First-principles data

When Cd on the Y site (CdY) in M'-type TaYO4 (1 in 4) is calculated with DFT-r2SCAN, the cell parameter a is 5.098 angstrom, the b is 5.569 angstrom, the lattice constant c is 5.289 angstrom, the average bond length at the dopant site (8 nearest neighbors) is 2.443 angstrom and the relative change in mean atomic volume is 1.468 %.